Computed values

| formula | symmetry | case | functional | remark | result |
|---|---|---|---|---|---|
| In7P5As2 | R3m | - | r²SCAN | - | electron effective mass 0.05 m0 |
| AgCuGa2Te3S | Cm | (001) plane strained biaxially by +3% | DFT-LDA | - | calculated band gap Eg 0.00 eV |
| Mo5Ir | Cmmm | - | HSE | without LO-TO splitting | highest optical phonon frequency at Γ 273 1/cm |
| HfZrSn2O8 | Immm | - | MACE-MPA-0 (machine-learned potential) | - | G_VRH 89.02 GPa; VRH Young's modulus 230.2 GPa; highest zone-center phonon frequency of the computed cell 720.9 1/cm; E_mix (ref. HfSnO4 and ZrSnO4, both Cmmm) 0.484 meV/atom; Voigt-Reuss-Hill Poisson ratio ν_VRH 0.293; polycrystalline P-wave velocity 6.676 km s⁻¹ |
| Ag2CdGeSeTe3 | Cm | - | PET-MAD-S 1.6 (machine-learned potential) | - | lowest zone-center optical phonon frequency (negative if imaginary) 30.69 1/cm |
| Ag3In2 | P-3m1 | - | GGA-PBEsol | without LO-TO splitting | highest optical phonon frequency at Γ 165 1/cm |
| Ir6SnPb5 | R32 | - | r2SCAN+SOC | - | DOS within ~0.4 eV of EF 0.587 states/eV per atom; E_mix (ref. IrSn and IrPb, both P63/mmc) 0.463 meV/atom |
| rhombohedral MoS2 | - | - | HSE06+D3(BJ) | - | calculated minimum direct energy gap 2.381 eV |
| Zn2SnSe3S | Cm | - | PET-OMat-S (machine-learned potential) | - | speed of sound (shear waves, polycrystal) 2.029 km s⁻¹; θD from elastic constants 226.3 K |
| BeMg3S2Se2 | R3m | - | r²SCAN | - | directional harmonic mean hole mass ⟨1/mh*⟩⁻¹ 0.684 m0 |
| Ge2CN4 | Aea2 | keeping the Si2CN4 lattice | RS-DDH | - | calculated band gap Eg 6.18 eV |
| Sc6Bi3TeSe2 | C2/m | - | SevenNet-0 (machine-learned potential) | - | bulk modulus K 73 GPa |
| CdPbSn2Te4 | P2/m | - | PET-OMAD-S (machine-learned potential) | - | lowest zone-center optical phonon frequency (negative if imaginary) 23.58 1/cm |
| Al4SbAs3 | P21 | - | r²SCAN | - | electron effective mass 0.08 m0 |
| MgScTi | P3m1 | - | optPBE-vdW | - | resistivity–mean free path product in the basal plane 18.91 10⁻¹⁶ Ω m²; ρ0λ along c 32.48 10⁻¹⁶ Ω m² |
| CsK2Co3Se6 | C2/m | - | DFT-LDA | doubtful | directional harmonic mean hole mass ⟨1/mh*⟩⁻¹ 1.754 m0 |
| In2GaAuO6 | P-1 | keeping the ScIn2AuO6 lattice | GGA-PBEsol | without LO-TO splitting | highest optical phonon frequency at Γ 618 1/cm |
| SrCaS2O8 | R-3 | - | GGA-PBEsol | - | bulk modulus K 56 GPa |
| AlCoMoNi | Pmmm | - | GGA-PBEsol | - | Voigt-Reuss-Hill Poisson ratio ν_VRH 0.367; polycrystalline P-wave velocity 5.911 km s⁻¹; speed of sound (shear waves, polycrystal) 2.712 km s⁻¹; θD from elastic constants 393.1 K |
| Sn2CSi | R3m | - | GGA-PBEsol | - | formation energy from the elements 0.50 eV atom⁻¹ |
| Y2Zn6Ga | P-3m1 | - | HSE | - | DOS within ~0.2 eV of EF 0.471 states/eV per atom |
| MgZnTe2 | Pmc2_1 | - | r²SCAN | - | lowest zone-center optical phonon frequency (negative if imaginary) 39.72 1/cm; average ε∞ 6.168; long-wavelength index of refraction (isotropic average) 2.483 |
| RuCoAl | Cmcm | (001) plane strained biaxially by -0.8% | PET-OMat-S (machine-learned potential) | - | volume 12.9 Å^3/atom |
| IrSi2 | Pnnm | - | vdW-DF-cx | - | DOS within ~0.4 eV of EF 0.339 states/eV per atom |